N_O defect near the interface between amorphous Al2O3 and the amorphous InGa3Zn2O8 beneath it, d = 1.1 Å from interface 1 into a-InGa3Zn2O8, first shell 2 Ga / 1 In | HISS (remark: one site in one model; a metastable level in HSE06; includes a wider rearrangement of the stack; not converged with the cell's size; the same calculation in HSE06 missed its lab check) | Fermi level above the amorphous InGa3Zn2O8 VBM at which charge states +1 and 0 have equal formation energy: 2.81 eV